Crystal; Space group; System; Method; Remark; Result
one Ni atom on a free-standing octahedral (1T) TiS₂ monolayer missing one S atom from the upper face and a nearest S atom from the lower face; -; at its adsorption site; r2SCAN+rVV10; -; "Bader charge of Ni 0.31 e; Hirshfeld moment of Ni 0.03 μB; net spin moment 4 μB; shortest Ni-S distance 2.07 Å; shortest Ni-Ti distance 2.56 Å"
the gas-phase dissociative ionization e⁻ + SnMe2Br2 → SnMe2Br⁺ + Br + 2 e⁻; -; -; PBE0-D3(BJ)//ωB97X-D3(BJ); not checked against measurements; thermochemical threshold energy at 0 K 10.35 eV
amorphous In-Ga-Zn-O (In:Ga:Zn = 2:2:1); -; Zn atom (bonded to 4 O at 1.92 to 2.12 Å), no defects, quench #3; r2SCAN with semicore states; "such values missed their lab check; a learned potential made the glass; the sign means little, as η is near 1"; quadrupole coupling C_Q of ⁶⁷Zn 24.1 MHz
RuAl; Pm-3m; under a constant hydrostatic tension of 2 GPa, in shear on (110) along [001], other stresses relaxed, stress and strain counted from the hydrostatic state; PBEsol; -; "true shear stress (at 1.4% shear strain) 1.83 GPa; true shear stress (at 3.5% shear strain) 4.53 GPa; true shear stress (at 7% shear strain) 8.74 GPa; true shear stress (at 10.5% shear strain) 12.4 GPa; true shear stress (at 14% shear strain) 15.1 GPa; true shear stress (at 17.5% shear strain) 17.0 GPa"